First-principles data

RPBE//r2SCAN+rVV10 gives the reaction O-Cu(acac)* + H2O → O-Cu(OH)* + Hacac (co-reactant's ligand exchange; following O-H* + Cu(acac)2 → O-Cu(acac)* + Hacac; the grafted Cu is bonded to one O of the surface) on silanol-terminated SiO$_{2}$(101) in the α-cristobalite structure, α$_{OH}$ = 4.9 OH/nm² (single silanols only) (slab model with a 1.63 nm² lateral cell) (remark: r2SCAN+rVV10 missed its lab check on barriers; a higher saddle may lie on the way; the saddle may be that of another motion) an activation barrier (from the adsorbed state) of 0.96 eV, a transition-state energy (relative to the separated reactants) of 0.71 eV, a reverse barrier (from the adsorbed products) of 0.10 eV and an overall barrier (largest rise from any state to a later one, desorption included) of 0.96 eV.